r²SCAN+rVV10 gives the reaction Cl* + PH2(tBu) → H* + PH(tBu)Cl (PH2(tBu) = (tert-butyl)phosphine) on Si<sub>0.5</sub>Ge<sub>0.5</sub>(100)-(2×1):Cl (1 Cl per dimer atom) (cell footprint 1.22 nm²) (remark: one random arrangement of the alloy) a d<sub>TS</sub>(P–Cl) of the bond formed in the reaction of 2.85 Å, a d<sub>TS</sub>(H–Ge) of the bond formed in the reaction of 1.67 Å, a P–H separation at the saddle point for the bond that breaks of 1.77 Å and a lower bound on ν<sub>imag</sub> of the transition state of 374 cm^-1.